DFT results

Calculations on an Ir substitutional on Ru in orthorhombic RuAgCuO4 (Imma) (1-in-4 replacement) with TM yield a density of states within about 0.4 eV of the Fermi level of 0.410 states/eV per atom, a spin polarisation near the Fermi level of -12.33 %, a net spin moment of the cell of 6.11 μB and a largest spin moment on one atom of 1.580 μB. With r2SCAN+rVV10, we obtain for a Ni substitutional on Si (4-fold site) in hexagonal Pt2Si3 (P6_3/mmc) (1-in-18 replacement) a density of states within about 0.4 eV of the Fermi level of 0.287 states/eV per atom. Calculations on a Sn substitutional on Al (8-fold site) in monoclinic Ca3Ag2Al9 (C2/m) (1-in-18 replacement) with HSE yield a density of states within about 0.4 eV of the Fermi level of 0.232 states/eV per atom. Calculations on neutral Si on the Sn site (next to 4 Ge) in monoclinic SnGe4Si (Pm) (supercell of 24 atoms) with BEEF-vdW yield a density of states within about 0.4 eV of the Fermi level of 0.057 states/eV per atom. Calculations on Nb substituting for In in Bi2Te3-type In2Te3 (R-3m) (1 in 14) with r2SCAN+rVV10 yield a density of states within about 0.4 eV of the Fermi level of 0.241 states/eV per atom. With LDA, we obtain for Ir4Pt4Cu3Ni3 (P1) a density of states within about 0.4 eV of the Fermi level of 1.289 states/eV per atom. With GGA-PBEsol, we obtain for a Ge substitutional on Bi (site 2 of 2) in monoclinic LaY5Bi6 (C2/m) (1-in-18 replacement) a density of states within about 0.4 eV of the Fermi level of 0.224 states/eV per atom. Calculations on a neutral vacant Ni site in orthorhombic NiBi2O6 (Pnnm) (supercell of 36 atoms) with HSE yield a density of states within about 0.4 eV of the Fermi level of 0.174 states/eV per atom. Calculations on a Ga substitutional on B in monoclinic NiB (C2/c) (1-in-16 replacement) with r²SCAN yield a density of states within about 0.4 eV of the Fermi level of 0.435 states/eV per atom. With MS1, we obtain for a Sn substitutional on Al (site 4 of 4) in tetragonal IrCu2Al9 (P4/mmm) (1-in-36 replacement) a density of states within about 0.4 eV of the Fermi level of 0.338 states/eV per atom. With r²SCAN, we obtain for an Au substitutional on Ir in cubic CaIrP (P2_13) (1-in-8 replacement) a density of states within about 0.4 eV of the Fermi level of 0.285 states/eV per atom. Calculations on neutral Ge on the Co site (next to 3 Ge and 6 Hf) in hexagonal HfCoGe (P-62c) (supercell of 36 atoms) with GGA-PBEsol yield a density of states within about 0.4 eV of the Fermi level of 0.392 states/eV per atom.